Q: What does r2SCAN molecular dynamics give for the recoil ejection of Cu from the surface of initially bare Cu(111), then modified (added F: 4.6 per nm²) (kick along the outward normal to the Cu atom, which has 9 Cu-Cu and 1 Cu-F bonds to the surface and lies 1.45 Å below the highest atom, 0.66 nm² cell at 0 K, one trajectory after a recoil of 5.57 eV) (remark: may be off, as the trajectory didn't conserve energy well)?
A: The rise of the Cu (at 14.14 fs) is 0.57 Å, the rise of the Cu (at 26.02 fs) is 1.01 Å, the rise of the Cu (at 41.41 fs) is 1.54 Å, the rise of the Cu (at 58.52 fs) is 2.06 Å, the rise of the Cu (at 77.91 fs) is 2.57 Å and the rise of the Cu (at 100.79 fs) is 3.05 Å.